Computed values

| Crystal | Case | Functional | Remark | Infrared intensity (per cell, field normal to the surface) [km/mol] |
|---|---|---|---|---|
| (101)-oriented alpha-cristobalite SiO<sub>2</sub> with 4.9 Q3 Si-OH surface sites per nm² | band of the C-H stretch of CH bonded to two C and Hf (mixed with the O-H stretch of hydrogen-bonded OH bonded to Si; 11 modes per cell) at the reacting site after the step O-Hf(C5H5)2Cl* + H2O → O-Hf(C5H5)2(OH)* + HCl (earlier: HfCp2Cl2 binds at O-H and loses Cl as HCl), cell area 1.6 nm² | PBEsol | not checked against measurements; another conformer than in r2SCAN+rVV10; the product may have lower forms | 330 |